Simulation summary

Crystal; Case; Method; Remark; Result
reaction Ru(C2H5)Cp(CO)2* + O* → Ru(C2H5)Cp(CO)* + CO2* on Ru(0001) precovered with 7.5 O per nm²; lateral cell area: 1.59 nm²; harmonic transition-state theory on rev-vdW-DF2; "this method missed its lab check on clean surfaces' barriers; an adsorbed state may be short-lived; the barrier may be too low, as DFT didn't follow the whole path; may be too fast, as any rise to the separated fragments isn't counted"; "log10 of the forward rate constant in s⁻¹ (200 °C, per site at unit coverages) -3.3; log10 of the forward rate constant in s⁻¹ (300 °C, per site at unit coverages) -0.4; log10 of the forward rate constant in s⁻¹ (400 °C, per site at unit coverages) 1.7"
reaction CH₂CHCHCHO* + O* → CH₂CHCHCO* + OH* on the Rh(111) surface; -; harmonic transition-state theory on rev-vdW-DF2; this method missed its lab check on barriers; "log10 of the forward rate constant in s⁻¹ (200 °C, per site at unit coverages) 0.6; log10 of the forward rate constant in s⁻¹ (300 °C, per site at unit coverages) 2.8; log10 of the forward rate constant in s⁻¹ (400 °C, per site at unit coverages) 4.3; log10 of the backward rate constant in s⁻¹ (300 °C, per site at unit coverages) 2.2"
the reaction MoO(PhEt)* → MoO* + PhEt* on Mo(110); PhEt: ethylbenzene; harmonic transition-state theory on rev-vdW-DF2; "this method missed its lab check on barriers; the saddle has no imaginary mode on a rigid slab"; "log10 of the forward rate constant in s⁻¹ (200 °C) 5.7; log10 of the forward rate constant in s⁻¹ (300 °C) 6.9; log10 of the forward rate constant in s⁻¹ (400 °C) 7.8; log10 of the backward rate constant in s⁻¹ (300 °C, per site at unit coverages) 9.4"